With PBEsol, we obtain for monoclinic Ag1 Al2 Co2 in No. 8 a net magnetic moment μ of 0.3 μB/atom.

With revTPSS, we obtain for rhombohedral H6 Mn1 Na3 in No. 148 a net magnetic moment μ of 0.2 μB/atom.

Calculations on cubic Ag1 Ni1 P1 in No. 216 (keeping the CuNiP lattice) with PBEsol yield a net magnetic moment μ of 0.0 μB/atom.

Calculations on cubic Fe4 Mg1 V1 in No. 216 with r2SCAN (remark: doubtful) yield a net magnetic moment μ of 1.2 μB/atom.

With rev-vdW-DF2, we obtain for cubic Fe3 W1 in No. 221 a net magnetic moment μ of 0.4 μB/atom.

Calculations on LaCuSi in P-6m2 (on the lattice of LaZnSi) with HSE06 yield a net magnetic moment μ of 0.1 μB/atom.

Calculations on rhombohedral In1 O2 V1 in No. 166 with PBEsol yield a net magnetic moment μ of 0.4 μB/atom.

Calculations on hexagonal S2 Te2 Ti1 W1 in No. 187 with optB88-vdW (remark: doubtful: the cells may be in different spin or electronic states, so their differences needn't come from the stated change) yield a net magnetic moment μ of 0.0 μB/atom.

With DD-RSH-CAM, we obtain for NiSiO3 in R-3 (-1.5% uniaxial strain along [0001]) a net magnetic moment μ of 0.4 μB/atom.

With HSE06, we obtain for cubic Co4 Cu1 Zr1 in No. 216 a net magnetic moment μ of 1.1 μB/atom.

With N12-SX, we obtain for tetragonal Fe1 O1 Pd1 Te1 in No. 129 (1.5 GPa) a net magnetic moment μ of 0.9 μB/atom.

Calculations on CaFe2Si2 in I4/mmm (+1% uniaxial strain along [100]) with HSE06 yield a net magnetic moment μ of 1.1 μB/atom.